DFT results

Task: estimate the r²SCAN+rVV10 result for a free-standing (100) film of 8 cation layers cut from tetragonal (P42/nmc) Hf0.5Zr0.5O2 (indexed on a 3.6 × 3.6 × 5.2 Å cell, Hf and Zr in alternate planes, bare) (remark: not checked against measurements; the film left that phase as it relaxed, and what it became depends on the search).
Answer: spacing between cation layers 1 and 2 (counted from the surface, mean of both faces) 1.165 Å, spacing between cation layers 2 and 3 (counted from the surface, mean of both faces) 2.471 Å, spacing between cation layers 3 and 4 (counted from the surface, mean of both faces) 1.317 Å and spacing between cation layers 4 and 5 (counted from the surface, mean of both faces) 2.363 Å

Task: estimate the HSE06 on r²SCAN geometries result for an O atom (bonded to 3 Ga; 3.93 Å from the defect) at an O vacancy holding two H (charge +2; as one H on metal and a hydroxyl; the missing O was bonded to 2 Ga and 2 Zn; nearest metals Ga at 1.8 Å, Zn at 2.2 Å, Ga at 2.3 Å, Zn at 2.5 Å and Ga at 3.2 Å) in amorphous Ga-Zn oxide (Ga:Zn = 5:1) (remark: such values missed their lab check; a learned potential made the glass).
Answer: quadrupole coupling C_Q of ¹⁷O 4.54 MHz

Task: estimate the r²SCAN+rVV10 result for an unsupported 8-cation-layer ZrO2 (110) slab cleaved from the monoclinic P21/c phase (ε∥ = +3% (biaxial), no surface passivation) (remark: not checked against measurements).
Answer: effective coordination number in cation layer 1 (counted from the surface, mean of both faces) 5.2, effective coordination number in cation layer 2 (counted from the surface, mean of both faces) 6.2, effective coordination number in cation layer 3 (counted from the surface, mean of both faces) 6.4 and effective coordination number in cation layer 4 (counted from the surface, mean of both faces) 6.5

Q: What does LAK + Boltzmann transport with a constant mean free path give for TlMg2Li [Fm-3m] (cell and coordinates from the r²SCAN meta-GGA) (remark: the same calculation in r2SCAN missed its lab check; the lattice has imaginary phonons at 295 K in one or more functionals)?
A: The ordinary weak-field Hall coefficient at 295 K (negative if electron-like) is 0.505 ×10⁻¹⁰ m³/C.

Task: estimate the r²SCAN+rVV10 result for one Sb atom on a free-standing 1H-MoSe2 monolayer with an Se tetravacancy, two adjacent sites vacant in both the top and bottom faces (activated state for permeation through the membrane).
Answer: distance from the sheet's mid-plane 0.34 Å, Bader charge of Sb -0.28 e, Hirshfeld moment of Sb 0.05 μB, net spin moment 1 μB, shortest Sb-Mo distance 2.54 Å and deformation energy of the sheet 2.93 eV

Task: estimate the r²SCAN+rVV10//rev-vdW-DF2 result for AlH2* → AlH* + H* on Rh(111) (remark: the same calculation in rev-vdW-DF2 missed its lab check; a bond is so stretched that an adsorbate may be little more than its pieces; the slab's lower magnetic state isn't used).
Answer: activation barrier from the adsorbed reactant 0.04 eV

Task: estimate the rev-vdW-DF2//r²SCAN+rVV10 result for the reaction N-H* + AlMe2Cl → N-AlMeCl* + CH4 (first ligand exchange) on AlN(10-10) with Al-NH2 and N-H surface groups, one on each top Al and N atom (0.93 nm² slab cell) (remark: r2SCAN+rVV10 missed its lab check on barriers).
Answer: activation barrier (from the adsorbed state) 1.20 eV, transition-state energy (relative to the separated reactants) -0.38 eV and reverse barrier (from the adsorbed products) 2.15 eV

Q: What does PBE0-D3(BJ)/SMD//B3LYP-D4 give for the transformation of CH3COOH + Si(OH)3(NH2) into Si(OH)3(OC(O)(CH3)) + NH3 with H2O as the solvent (undissociated species, c = 1 mol/L, pure H2O as implicit solvent only) (remark: checked against only a few measurements)?
A: The Gibbs energy of reaction at 25 °C is -17.3 kJ/mol.